Computed values

When ZnNiP4O12 (C2/c) (T = 600 K) is calculated with r2SCAN+U, the κ_L ∥ a (within one 100 nm grain) is 1.3 W/m-K, the b-axis lattice thermal conductivity of a single 100 nm grain is 1.5 W/m-K and the lattice thermal conductivity along the c axis within a single 100 nm grain is 1.3 W/m-K.
When recoil-free γ-ray resonance absorption by iridium-193 in CaIrAsO6 (P-31c) is calculated with DFT-r2SCAN, the QS(Ir) is -3.48 mm/s, the electric field gradient (EFG) V_zz at iridium nuclei is -22.6 ×10²¹ V/m² and the asymmetry parameter η of the Ir EFG tensor is 0.00.